Calculated properties

4H-carborundum, vanadium-on-silicon substitution next to a chlorine-on-carbon substitution, 4H polytype, charge +2, spin 1, on the quasi-cubic site of C and the quasi-cubic site of Si, about C3v symmetry, nucleus: Cl with 3 Si at 2.29 Å and 1 V at 2.35 Å, part of the defect, 2.35 Å from the atom with the most spin / DD-PBE0 on HSE06 geometries (remark: the isotropic part lacks core polarization) / isotropic hyperfine parameter A_iso of chlorine-35 -7.27 MHz / anisotropic ³⁵Cl hyperfine parameter b (A∥ = a + 2b) -0.57 MHz